First-principles data

crystal & space group & case & theory & remark & result \\
\hline
Zr2TiZn3 & - & (101)-oriented film, ≈12-Å-thick layer, film plane {310} in the underlying cubic frame, outermost Zn exchanged for Cd & GGA-PBEsol & - & DOS spin polarization near E_F -12.15 %; highest spin moment of any atom 0.438 μB \\
monoclinic MnCu2Zn6 & C2/m, #12 & (001) surface plane, 11.3 Å thick & r2SCAN+rVV10 & not the ground state; doubtful & DOS spin polarization near E_F -14.96 % \\
IrCo2Pt & R-3m & (11-20) surface, 4.0 Å film & HSE & doubtful & DOS spin polarization near E_F 10.18 % \\
Co3Si & P63/mmc & Mg substituting for Si, 1 in 6 & AM05 & - & DOS spin polarization near E_F -55.30 %; net spin magnetisation per cell 19.69 μB; highest spin moment of any atom 1.148 μB \\
PdNi2Zn3 & - & (110)-oriented film, ~8 Å thick, outermost Ni replaced by Mn & LDA & - & DOS spin polarization near E_F -23.05 %; highest spin moment of any atom 3.423 μB \\
trigonal Zr2VCN2 & P3m1, #156 & v_N^{0} defect (next to 6 Zr), supercell size: 24 atoms & r²SCAN & doubtful & DOS spin polarization near E_F 13.82 %; net spin magnetisation per cell 0.259 μB; highest spin moment of any atom 1.579 μB \\
Fe4Pd4Ni5 & I4/m & (100) surface, 4.7 Å film & AM05 & doubtful & DOS spin polarization near E_F -48.68 % \\
rhombohedral Ti2Co3Ni & R-3m, #166 & Mo_Ti defect, 1/8 substitution & r²SCAN & - & DOS spin polarization near E_F -24.49 %; net spin magnetisation per cell 14.68 μB; highest spin moment of any atom 1.643 μB \\
tetragonal Sc5MnCu4 & P4/mmm, #123 & (110) surface plane, 6.7 Å thick & HSE & doubtful & DOS spin polarization near E_F -0.09 % \\
tetragonal Mg4MnPd5 & P4/mmm, #123 & - & GGA-PBEsol & not the ground state & DOS spin polarization near E_F -12.97 %; highest spin moment of any atom 3.886 μB \\
Er3GaO & Pm-3m & - & r2SCAN-L & - & DOS spin polarization near E_F -76.37 %; highest spin moment of any atom 2.495 μB \\
ZrVTe4 & P2/m & - & r2SCAN+rVV10 & - & DOS spin polarization near E_F 43.73 %; highest spin moment of any atom 1.830 μB \\
rhombohedral Nb2Co3Cu & R-3m, #166 & V_Cu^{0} defect, supercell size: 24 atoms & HISS & - & DOS spin polarization near E_F 19.34 %; highest spin moment of any atom 2.078 μB \\
tetragonal Rh2Ni2AsP & P4mm, #99 & Rh_As^{0} defect, supercell size: 24 atoms & r²SCAN & - & DOS spin polarization near E_F -18.56 %; net spin magnetisation per cell 3.99 μB; highest spin moment of any atom 1.317 μB \\
tetragonal FePd2Cu & P4/mmm, #123 & (110) surface plane, 5.8 Å thick & r²SCAN & doubtful & DOS spin polarization near E_F -61.79 % \\
hexagonal Sr2NiZn2P3 & P63/mmc, #194 & - & GGA-PBEsol & doubtful & DOS spin polarization near E_F -1.94 % \\
DyCd & Pm-3m & (110) surface, 5.3 Å film & GGA-PBEsol & - & DOS spin polarization near E_F -74.41 %; highest spin moment of any atom 4.540 μB \\
rhombohedral BiRu3O6 & R3, #146 & Fe_Ru defect (site 2 of 3), 1/9 substitution & r2SCAN+rVV10 & - & DOS spin polarization near E_F -1.16 %; highest spin moment of any atom 3.837 μB \\
tetragonal EuGa2Al2 & I4/mmm, #139 & (100) surface plane, 8.4 Å thick & GGA-PBEsol & - & DOS spin polarization near E_F 54.51 %; highest spin moment of any atom 6.884 μB \\
tetragonal iridium oxide (IrO2) & P42/mnm, #136 & Mn_Ir defect, 1/8 substitution & HSE & doubtful: the run may have ended in a false, metastable or unconverged electronic or spin state & DOS spin polarization near E_F -23.84 %; net spin magnetisation per cell 1.932 μB \\
trigonal NbW2SnS8 & P3m1, #156 & Cr_W defect (site 2 of 2), 1/6 substitution & HSE & - & DOS spin polarization near E_F -58.46 %; highest spin moment of any atom 2.392 μB \\
rhombohedral Y2Co3Ge & R-3m, #166 & V_Y^{0} defect, supercell size: 24 atoms & r²SCAN & - & DOS spin polarization near E_F -27.55 %; net spin magnetisation per cell 10.73 μB; highest spin moment of any atom 1.605 μB \\
tetragonal ZrTi2V2N5 & I4/mmm, #139 & (110) surface plane, 6.4 Å thick & vdW-DF-cx & doubtful & DOS spin polarization near E_F 23.39 % \\
trigonal Rh2Pt7 & P-31m, #162 & Co_Pt defect (next to 6 Pt and 6 Rh), 1/21 substitution & GGA-PBEsol & - & DOS spin polarization near E_F -4.14 %; highest spin moment of any atom 2.131 μB \\
tetragonal MnPd12Au3 & P4/mmm, #123 & - & GGA-PBEsol & doubtful & DOS spin polarization near E_F 3.90 % \\
tetragonal TiAu3Zn2 & P4/mmm, #123 & (110) surface plane, 10.8 Å thick & WC & doubtful & DOS spin polarization near E_F 18.19 % \\
tetragonal Mo2RuAl5 & P4/mmm, #123 & Fe_Ru defect, 1/4 substitution & r²SCAN & - & DOS spin polarization near E_F -8.08 %; highest spin moment of any atom 2.760 μB \\
triclinic Ba2Ru7O18 & P-1, #2 & Au_Ru defect (site 4 of 4), 1/7 substitution & r2SCAN+D3(BJ)-ATM & doubtful: the cells may be in different spin or electronic states, so their differences needn't come from the stated change & DOS spin polarization near E_F -22.44 %; net spin magnetisation per cell 5.195 μB \\
FeZrF6 & Fm-3m & neutral Fe vacancy, 32-atom cell & r²SCAN & - & DOS spin polarization near E_F -100 %; net spin magnetisation per cell 14 μB; highest spin moment of any atom 4.036 μB \\
hexagonal YbFe2 & P63/mmc, #194 & Co_Fe defect (site 1 of 2), doped with 12.5% cobalt & GGA-PBEsol & - & DOS spin polarization near E_F -34.95 %; highest spin moment of any atom 1.677 μB \\
Pd4Cu & I4/mmm & Ni substituting for Cu, 1 in 5 & HSE & - & DOS spin polarization near E_F -58.44 %; net spin magnetisation per cell 7.687 μB; highest spin moment of any atom 1.441 μB \\
Mg2Eu & - & (10-10)-oriented film, thickness: approx. 11 Å & GGA-PBEsol & - & DOS spin polarization near E_F 30.83 %; highest spin moment of any atom 7.113 μB \\